| Compound | Symmetry | Theory | Shear modulus μ [GPa] | E-modulus [GPa] |
|---|---|---|---|---|
| Ba$_{2}$Sr$_{2}$BiSbTe | P2$_{1}$2$_{1}$2$_{1}$ | r2SCAN+rVV10 | 19 | 47 |
| Y$_{2}$MgS$_{4}$ | I$\bar{4}$m2 | r2SCAN+rVV10 | 39 | 101 |